First-principles data

## hydroxylated wurtzite ZnO(0001), with 5.6 bridging OH per nm², surface Zn atom (bonded to 4 O, and to O of the adsorbate; 1.1 Å below the adsorbate-free surface's top heavy atom) beside reacted acetic acid (split into C2H3O2 (on Zn) and H (on O)), coverage 0.92 per nm²
PBEsol ΔSCF on r²SCAN+rVV10 geometries results
remark: the slab has an unscreened polarization field; the slab's own field lowers the top's lines by roughly 0.2 eV against the substrate's; other products may be lower
Zn 2p3/2 chemical shift referenced to the substrate's own Zn 2p3/2 line: 0.17 eV

## amorphous InGaZnO4 with 6.9 OH per nm², surface Zn atom (bonded to 4 O; 2.6 Å below the adsorbate-free surface's top heavy atom) beside intact adsorbed pyridine, coverage 0.86 per nm²
r²SCAN ΔSCF on r²SCAN+rVV10 geometries results
remark: its lab check passed, but had no case like this; one small patch, and a learned potential made the glass; the surface is metastable, as it has a lower form; a bond of the surface opens
Zn 2p3/2 chemical shift referenced to the substrate's own Zn 2p3/2 line: -0.10 eV
ΔBE_initial(Zn 2p3/2) vs. substrate peak: -0.31 eV
final-state (screening) contribution to the Zn 2p3/2 binding energy shift from the substrate line: 0.21 eV